rev-vdW-DF2 predicts that Ga2O3 (space group Pnma, #62) ([100] axis strained uniaxially by +1.5%) has an electron effective mass of 0.24 m_e. Measurements on Ga2O3 (β, C2/m) find an electron mass of 0.28 m_e (isotropic average, n-type, optical Hall effect). DFT-LDA gives C6H6N2OS2 (space group P21, #4) (remark: doubtful) an electron effective mass of 7.37 m_e. optB88-vdW gives RbF5 (space group I41/amd) (on the lattice of KF5) an electron effective mass of 0.35 m_e. vdW-DF2 predicts that CsHSe (space group P21/m, #11) has an electron effective mass of 0.34 m_e. rVV10 gives Sc2Se2Te (space group R3m) an electron effective mass of 0.50 m_e. MS0 predicts that Ba2N6BrF (space group Pm) has an electron effective mass of 0.95 m_e. WC predicts that BaSe (space group Pm-3m, #221) has an electron effective mass of 0.29 m_e. DFT (r2SCAN) gives AlAu2BSe4 (space group I-4, #82) an electron effective mass of 0.09 m_e. HSE06+D3 gives C10H9N3 (space group P-1) (at 1.5 GPa) (remark: doubtful) an electron effective mass of 5.30 m_e. DFT (r2SCAN) predicts that AuSr2AsO6 (space group C2/m, #12) ((010) in-plane biaxial strain of -0.75%) (remark: doubtful) has an electron effective mass of 3.36 m_e. DFT (PBEsol) predicts that PbCa2O3 (space group P-3m1, #164) (remark: doubtful) has an electron effective mass of 1.06 m_e. TASK gives SrSnSe2 (space group Pmc21) an electron effective mass of 0.19 m_e. DFT (PBEsol) gives Ni4ZrHf2As4 (space group I-42m, #121) (using the Hf2ZrNi4Sb4 cell parameters) (remark: doubtful) an electron effective mass of 0.49 m_e. DFT (PBEsol) gives Sr3MoO6 (space group P21/c) an electron effective mass of 0.97 m_e. rev-vdW-DF2 gives SeO3 (space group Cmcm, #63) (at 2 gigapascals) an electron effective mass of 0.55 m_e. r2SCAN+SOC gives PtNiO4 (space group P-3m1, #164) (under uniaxial strain of -3% in the [0001] direction, other dimensions fixed) an electron effective mass of 1.22 m_e. TASK gives K2AuAgTe2 (space group C2/m) an electron effective mass of 0.57 m_e. r2SCAN+D3(BJ) predicts that C7H6N4S3 (space group P-1, #2) (remark: doubtful: the cell isn't fully relaxed) has an electron effective mass of 2.57 m_e. DFT (r2SCAN) gives InRbI4O12 (space group C2, #5) ((001) in-plane biaxial strain of -0.5%) an electron effective mass of 1.66 m_e. HSE06+D3 gives CH4N2Te (space group Pnma, #62) an electron effective mass of 1.14 m_e. DFT (r2SCAN) gives Al2ZnSnN4 (space group Pm) (on the lattice of Sc2ZnSnN4) an electron effective mass of 0.14 m_e. rMS-RPBEl predicts that Cs2Sr2PAs (space group P4mm) has an electron effective mass of 0.27 m_e. DFT (PBEsol) predicts that Zn2HgBeS4 (space group R3m, #160) has an electron effective mass of 0.16 m_e. DFT (r2SCAN) gives SrRuTeO6 (space group P312) (remark: doubtful) an electron effective mass of 2.66 m_e. DFT (r2SCAN) predicts that AlSiO3 (space group P-31m, #162) (under uniaxial strain of +2% in the [1-100] direction, other dimensions fixed) (remark: doubtful) has an electron effective mass of 1.18 m_e. TM gives ZrTiSn2S8 (space group C2/m) an electron effective mass of 0.26 m_e. DFT (PBEsol) gives ordered Sn0.25Ge0.75O2 (space group C2/m, #12) ([100] axis strained uniaxially by -2%) an electron effective mass of 0.21 m_e. DFT (r2SCAN) predicts that Al3Ga2NP4 (space group R3m, #160) has an electron effective mass of 0.19 m_e. DFT (r2SCAN) predicts that NaAgTa2N4 (space group P1) has an electron effective mass of 0.59 m_e. DFT (PBEsol) predicts that alpha-TeO2 ((001) in-plane biaxial strain of +3%) has an electron effective mass of 0.79 m_e. GFN1-xTB (tight binding) predicts that MgCu2Cl4 (space group Aem2, #39) (at 1.5 gigapascals) has an electron effective mass of 0.68 m_e. vdW-DF3-opt1 predicts that Cd3MgSSe3 (space group P3m1, #156) ((0001) in-plane biaxial strain of -1.5%) has an electron effective mass of 0.10 m_e.